Calculated properties

Formula & Symmetry & Case & Theory & Remark & Result & lab value \\
\hline
tetragonal Au$_{2}$CdSiS$_{4}$ & I$\bar{4}$2m, No. 121 & - & LC-ωPBE & - & computed E$_{g}$ 5.97 eV & - \\
trigonal Ca$_{2}$SF$_{2}$ & P$\bar{3}$m1, No. 164 & - & LDA & - & Hill shear modulus 45.51 GPa; E$_{Hill}$ 115.2 GPa; elastic stiffness c11 129.2 GPa; elastic stiffness c12 49.19 GPa; elastic stiffness c13 58.50 GPa & - \\
chalcopyrite AgAlSe2 & I-42d & -1.6% uniaxial strain along [110] & r2SCAN0 & - & E$_{onset}$ (α = 10 μm⁻¹) 4.524 eV; spectral reflectance at 589 nm 16.43 %; real part of the complex refractive index at 589 nm 2.363; extinction coefficient k at 589 nm 0.000; real part of the complex refractive index at 193 nm 2.682; extinction coefficient k at 193 nm 1.366 & unstrained AgAlSe2 (chalcopyrite, I-42d): refractive index 2.47 \\
wolframite InTaO$_{4}$ & - & -1% biaxial strain in the (001) plane & PBEsol & doubtful & hole effective mass (harmonic mean over directions) 1.983 m_e & - \\
orthorhombic CO & Pnma, No. 62 & at 2 GPa & DD-r2SCANH & - & computed min. direct gap 10.38 eV & - \\
Ca4SbS2Cl & I4/mmm & - & r²SCAN & - & elastic stiffness c13 17.96 GPa; elastic stiffness c33 92.51 GPa; elastic stiffness c44 25.43 GPa; Poisson's ratio ν$_{H}$ in the Hill approximation 0.223; speed of sound (longitudinal, polycrystalline) 5.412 km s⁻¹; transverse elastic wave velocity in the polycrystal 3.233 km s⁻¹ & - \\
ScBr2I & C2/m & -1.2% biaxial strain in the (001) plane & HSE06+D3 & - & V/N 34.2 A^3/atom & - \\
Cs4Au2AsP & Amm2 & - & HSE06 & - & E$_{form}$ -0.51 eV atom⁻¹ & - \\
rhombohedral GaB$_{4}$P$_{5}$ & R3m, No. 160 & - & HSE06 & doubtful & computed min. direct gap 2.064 eV & - \\
hexagonal BaNbAs$_{2}$ & P6$_{3}$/mmc, No. 194 & - & vdW-DF2 & - & D(E) averaged from about 0.2 eV below to about 0.2 eV above E$_{F}$ 0.796 states/eV per atom & - \\
Sn4Ge2S3Te3 & P2/m & at 4.5 GPa & vdW-DF3-opt2 & - & V/N 24.9 A^3/atom & - \\
MnFeCo3Pt3 & P4mm & - & MACE-MPA-0 (machine-learned potential) & - & E$_{form}$ -0.13 eV atom⁻¹ & - \\